Simulation summary

At the mBEEF level, a neutral antimony monovacancy in tetragonal Au₄InBiSb₂ [I4/mmm] (32-atom cell) shows a DOS near EF (about ±0.4 eV) of 0.445 states/eV per atom. At the r2SCAN level, beryllium at the indium position in cubic Pd₃In [Pm3̄m] (1 in 8) shows a DOS near EF (about ±0.4 eV) of 0.724 states/eV per atom. At the r2SCAN level, gallium at the magnesium position in hexagonal MgCuP [P6₃/mmc] (25% Ga) shows a DOS near EF (about ±0.4 eV) of 0.167 states/eV per atom. In the lab, HoCu2Si2 (I4/mmm) shows an ordered moment of 8.2 μB (for Ho). According to r2SCAN, tetragonal HoCu₂Si₂ [I4/mmm] has a DOS near EF (about ±0.4 eV) of 0.713 states/eV per atom, a spin polarisation near the Fermi level of -67.70 % and a max. atomic spin moment ms of 3.841 Bohr magnetons. According to r2SCAN, molybdenum at the tantalum position in trigonal Ta₂WN₃ [P31m] (1 in 12) (remark: doubtful: the cells may differ in a second way, such as a distortion that only some of them made, so their differences needn't come from the stated change) has a DOS near EF (about ±0.4 eV) of 0.397 states/eV per atom. At the r2SCAN level, Chevrel-phase EuMo₆Se₈ shows a DOS near EF (about ±0.4 eV) of 0.578 states/eV per atom, a spin polarisation near the Fermi level of 35.04 % and a max. atomic spin moment ms of 6.410 Bohr magnetons. At the LDA level, antimony at the arsenic position (8-fold site) in orthorhombic Ca₆As₃O₂ [Fmmm] (1 in 9) shows a DOS near EF (about ±0.4 eV) of 0.516 states/eV per atom. At the vdW-DF2 level, rhenium at the platinum position (next to 3 Pt and 3 Te) in mitrofanovite Pt₃Te₄ (1 in 12) shows a DOS near EF (about ±0.4 eV) of 0.471 states/eV per atom.